Compound  Symmetry  Functional  Result
trivanadium silicide  I4̄2m  r2SCAN  net spin moment 0.00 Bohr magnetons per atom
Ga₂La₃Si₄  C2/m  r2SCAN  Ga 4p orbital occupancy per atom 2.1; band center ε_4p − E_F of occupied Ga states -3.52 eV; Si 3p orbital occupancy per atom 2.8; band center ε_3p − E_F of occupied Si states -3.72 eV
ordered RbCaAs₀.₅P₀.₅  P4mm  r²SCAN+rVV10  avg. Bader vol. (Rb) 32.7 Å3; avg. Bader vol. (Ca) 15.6 Å3; avg. Bader vol. (As) 52.9 Å3; avg. Bader vol. (P) 50.6 Å3
LaRhZn₄  F4̄3m  HSE06  theoretical electronic band gap 0.54 eV